DFT results

Compound, Symmetry, Theory, Result
monoclinic NH5AlBP2O9, P21/c, r2SCAN, "electrons per atom (filled shells, B 2p) 1.1; band centre from the valence band top (filled shells, B 2p) -6.59 eV; electrons per atom (filled shells, P 3p) 1.1; band centre from the valence band top (filled shells, P 3p) -5.40 eV; electrons per atom (filled shells, O 2p) 5.0; band centre from the valence band top (filled shells, O 2p) -3.10 eV"
Tl2HfW3O12, R-3m, r2SCAN, "electrons per atom (filled shells, W 5d) 3.0; band centre from the valence band top (filled shells, W 5d) -4.13 eV; electrons per atom (filled shells, O 2p) 4.9; band centre from the valence band top (filled shells, O 2p) -2.22 eV"
Sr2TiVO6, C2/m, r2SCAN+U, "electrons per atom (filled shells, Ti 3d) 2.0; band centre from the valence band top (filled shells, Ti 3d) -4.72 eV; electrons per atom (filled shells, V 3d) 2.9; band centre from the valence band top (filled shells, V 3d) -4.05 eV; electrons per atom (filled shells, O 2p) 5.1; band centre from the valence band top (filled shells, O 2p) -3.74 eV"
orthorhombic Zn2Cu5Rh, Pbam, r2SCAN, "electrons per atom (filled shells, Rh 4d) 8.8; band centre from the Fermi level (filled shells, Rh 4d) -2.31 eV; electrons per atom (filled shells, Cu 3d) 9.8; band centre from the Fermi level (filled shells, Cu 3d) -3.11 eV; electrons per atom (filled shells, Zn 3d) 10; band centre from the Fermi level (filled shells, Zn 3d) -7.50 eV"